DFT results

## PtS₂Se₂Zr, Cl substituting for Se (ClSe) (next to 1 Pt and 2 Zr) in a sheet, 8.33% Cl
r²SCAN results
remark: doubtful: the moment doesn't fit the electron count, so bands are partly filled on this k-mesh
calculated maximum bandgap in the neighbourhood of the Fermi energy: 0.596 eV
calculated gap between the highest occupied and lowest unoccupied levels: 0.000 eV

## SnGeO4 in Pmn21
GGA-PBEsol results
calculated maximum bandgap in the neighbourhood of the Fermi energy: 0.973 eV
calculated gap between the highest occupied and lowest unoccupied levels: 0.973 eV

## spinel CdIn₂O₄ in Fd3̄m, neutral missing In atom (VIn), 28-atom cell
GGA-PBE results
calculated maximum bandgap in the neighbourhood of the Fermi energy: 0.617 eV
calculated gap between the highest occupied and lowest unoccupied levels: 0.000 eV

## Y2TaNbO8 in C2
HSE06@PBE results
calculated maximum bandgap in the neighbourhood of the Fermi energy: 5.684 eV
calculated gap between the highest occupied and lowest unoccupied levels: 5.684 eV

## B3 AlP
r2SCAN+D3(BJ) results
calculated maximum bandgap in the neighbourhood of the Fermi energy: 1.905 eV
calculated gap between the highest occupied and lowest unoccupied levels: 1.905 eV
measured: band gap = 2.52 eV

## InGaSeTe, neutral In vacancy in a sheet, 36-atom cell
GGA-PBE results
calculated maximum bandgap in the neighbourhood of the Fermi energy: 0.362 eV
calculated gap between the highest occupied and lowest unoccupied levels: 0.000 eV

## Cd₂MgS₂Se in Cm, under -2.4% of biaxial strain in the (11-20) plane (on the ordered crystal's own axes)
r2SCAN+D3(BJ) results
calculated maximum bandgap in the neighbourhood of the Fermi energy: 1.608 eV
calculated gap between the highest occupied and lowest unoccupied levels: 1.608 eV

## ordered In₀.₅Al₀.₅N in P3m1
PBE0@PBE results
calculated maximum bandgap in the neighbourhood of the Fermi energy: 2.340 eV
calculated gap between the highest occupied and lowest unoccupied levels: 2.340 eV
measured: In0.5Al0.5N (alloy, wurtzite, P63mc): optical gap = 2.56 eV (film, sputtered on sapphire, degenerate n-type 10^20-10^21 cm-3, Burstein-Moss shifted)

## HfZrSe4 in P-3m1, under +1.5% of biaxial strain in the (0001) plane
SCAN results
calculated maximum bandgap in the neighbourhood of the Fermi energy: 0.575 eV
calculated gap between the highest occupied and lowest unoccupied levels: 0.575 eV

## Cd₂CuGaS₄ in I4̄2m, Ag substituting for Cu (AgCu), 1 in 5
HSE06+D4 results
calculated maximum bandgap in the neighbourhood of the Fermi energy: 1.898 eV
calculated gap between the highest occupied and lowest unoccupied levels: 1.898 eV

## OSn, neutral missing O atom (VO) in a sheet, 36-atom cell
PBE+D3 results
calculated maximum bandgap in the neighbourhood of the Fermi energy: 1.364 eV
calculated gap between the highest occupied and lowest unoccupied levels: 1.364 eV

## BiLi₂NbO₆ in R3
GGA-PBE results
calculated maximum bandgap in the neighbourhood of the Fermi energy: 2.182 eV
calculated gap between the highest occupied and lowest unoccupied levels: 1.501 eV